gaseous SnH2(OMe), name: dihydrido(methoxo)tin | PBE0-D3(BJ)//ωB97X-D3(BJ) (remark: not checked against measurements) | IE_v: 8.18 eV | ionization energy (adiabatic): 7.33 eV | vertical electron affinity (VEA): 1.40 eV | EA_ad: 2.12 eV | vertical photodetachment energy of the anion: 2.67 eV
gaseous SnH3(NH2), name: amidotrihydridotin | CCSD(T)//ωB97X-D3(BJ) (remark: not checked against measurements) | IE_v: 9.60 eV | ionization energy (adiabatic): 8.82 eV
gaseous OSiMe3, name: trimethylsiloxyl radical | B2GP-PLYP-D3(BJ)//ωB97X-D3(BJ) (remark: not checked against measurements) | IE_v: 10.20 eV | adiabatic IE with rearrangement upon ionization: 5.90 eV | vertical electron affinity (VEA): 2.40 eV | vertical photodetachment energy of the anion: 3.45 eV
gaseous Hf(NMe2)2(NEtMe), name: bis(dimethylamido)(ethylmethylamido)hafnium | B2GP-PLYP-D3(BJ)//ωB97X-D3(BJ) (remark: not checked against measurements) | IE_v: 5.30 eV | ionization energy (adiabatic): 5.12 eV
gaseous (SiF3)2O, name: hexafluorodisiloxane | B2GP-PLYP-D3(BJ)//ωB97X-D3(BJ) | IE_v: 14.66 eV | ionization energy (adiabatic): 13.25 eV
gaseous HfF2, name: hafnium difluoride | B2GP-PLYP-D3(BJ)//ωB97X-D3(BJ) (remark: not checked against measurements; the spin-orbit correction may lower a closed shell slightly too much) | IE_v: 7.94 eV | ionization energy (adiabatic): 7.68 eV | vertical electron affinity (VEA): 0.68 eV | EA_ad: 0.83 eV
gaseous ZnCl(OH), name: chloro(hydroxo)zinc | r2SCAN-D4//ωB97X-D3(BJ) (remark: not checked against measurements) | IE_v: 10.66 eV | ionization energy (adiabatic): 10.78 eV | EA_ad: 0.78 eV | vertical photodetachment energy of the anion: 2.22 eV
gaseous 1,3,5-C6H3F3, name: 1,3,5-trifluorobenzene | PBE0-D3(BJ)//ωB97X-D3(BJ) | IE_v: 9.70 eV | ionization energy (adiabatic): 9.36 eV